First-principles data

Q: What does GGA-PBEsol give for YIn$_{2}$AlO$_{6}$ (R3) (uniaxial strain ∥ [0001]: -0.8%)?
A: The volume is 11.9 Å3/atom.

Task: estimate the GGA-PBEsol result for SrHgBr3 (R3c).
Answer: volume 34.3 Å3/atom